Computed values

1. Ca3Ti2O7 in Cmc21, (110) surface: r2SCAN meta-GGA surface energy γ 1.08 J m⁻²